Simulation summary

Q: What does DFT (r2SCAN) give for intermetallic La2ScAg3 in P4/mmm (on the lattice of Ca2ScAg3)?
A: The resistivity times mean free path, ρλ (along c) is 17.85 10⁻¹⁶ Ω m².

Task: estimate the DFT (PBEsol) result for intermetallic TaNb2Cr2Mo in Cmmm (+1.2% biaxial strain in the (010) plane).
Answer: density of states within about 0.2 eV of the Fermi level 0.786 states/eV per atom, energy relative to the unstrained cell 4.453 meV/atom and mean in-plane stress, positive in tension 3.757 GPa

Q: What does PET-MAD-S 1.6 (machine-learned potential) give for RhLiCu4 in F-43m?
A: The shear modulus (Hill average) is 61.85 GPa, the Young's modulus (Hill average) is 160.0 GPa, the elastic constant C11 is 194.3 GPa, the elastic constant C12 is 96.60 GPa, the elastic constant C44 is 72.43 GPa and the Poisson's ratio (Hill average) is 0.293.

Task: estimate the hybrid DFT (HSE06) result for BAl4PSb4 in R3m.
Answer: calculated band gap 0.4 eV

Q: What does DFT (r2SCAN) give for AlSb3Nb4O16 in P1 (remark: doubtful: two programs disagree under PBEsol)?
A: The lattice constant c is 8.691 Å.

Q: What does r2SCAN+D3(BJ) give for barium nitride (BaN2) in I4/mmm?
A: The density of states within about 0.2 eV of the Fermi level is 0.561 states/eV per atom, the mean Fermi velocity is 5.421 10⁵ m/s, the Drude plasma energy (mean over directions) is 5.135 eV, the Drude plasma energy (in the basal plane) is 4.335 eV, the Drude plasma energy (along c) is 6.444 eV and the resistivity times mean free path, ρλ (mean over directions) is 11.03 10⁻¹⁶ Ω m².

Q: What does TM give for CaAgTeCl in R-3m?
A: The mean electron effective mass is 0.27 m_e.

Q: What does DFT (r2SCAN) give for Mn2Co3Al in Cmmm (+1.5% biaxial strain in the (100) plane)?
A: The net magnetic moment is 1.3 μB/atom.

Task: estimate the hybrid DFT (HSE06) result for intermetallic FeIr3 in I4/mmm.
Answer: volume 14 Å³/atom

Task: estimate the evGW@r2SCAN result for ordered Ba0.5Sr2.5SiO5 in Fmm2 (-3.6% biaxial strain in the (001) plane, other dimensions held).
Answer: calculated smallest direct gap 6.379 eV

Task: estimate the DFT (r2SCAN) result for ordered Ga0.75Al0.25P0.75Sb0.25 in Amm2 (on the lattice of Ga3AlAs3Sb) (remark: without LO-TO splitting).
Answer: highest zone-center phonon frequency 348 cm-1

Task: estimate the SevenNet-l3i5 (machine-learned potential) result for Mg4ZnS4Te in I-4.
Answer: elastic Debye temperature 296.1 K

Task: estimate the DFT (r2SCAN) result for intermetallic WCuAl in P3112.
Answer: volume 14 Å³/atom

Q: What does DFT (PBEsol) give for NbO-type WN (-2% biaxial strain in the (001) plane)?
A: The resistivity from phonons at 300 K (in the basal plane) is 14.30 μΩ cm, the resistivity from phonons at 300 K (along c) is 15.02 μΩ cm, the electron-phonon coupling constant λ is 0.477 and the electrons' mean free path at 300 K is 7.798 nm.

Task: estimate the DFT (r2SCAN) result for magnesium aluminum selenide (MgAl2Se4) in P-42m.
Answer: bulk modulus 45 GPa

Task: estimate the hybrid DFT (HSE06) result for ordered Ba0.5Sr0.5O2 in Pmmm (1 + 1 superlattice).
Answer: calculated band gap 3.7 eV